Computed values

formula & symmetry & case & functional & theoretical energy band gap [eV] \\
\hline
Na2HgSiSSe3 & Cm & - & r2SCAN+D3(BJ) & 1.06 \\
tetragonal CrVNbN$_3$ & I4mm & constrained to the CrTiNbN$_3$ lattice & DFT-r2SCAN & 0.00 \\